Computed values

With r2SCAN+rVV10, we obtain for CsAu3O2 (space group Cmcm) a net magnetic moment μ of 0.00 μ_B/atom.

Calculations on FeLa2N5Re (space group P4/mmm) with DFT (r2SCAN) yield a net magnetic moment μ of 0.24 μ_B/atom.

With r2SCAN+rVV10, we obtain for ClCrMnTe2 (space group Pnma) a net magnetic moment μ of 0.00 μ_B/atom.

With DFT (r2SCAN), we obtain for Au4Li2Na (space group I4/mmm) a net magnetic moment μ of 0.00 μ_B/atom.